Computed values

an O dangling bond (backed by one Si) with F in place of the O near the interface of amorphous SiO2 on monolayer MoS2, 3.4 Å into the amorphous SiO2 from interface 2 | r2SCAN+rVV10 (remark: one site in one model; shallow levels aren't counted) | stable charge across the gap of monolayer MoS2 0.00 e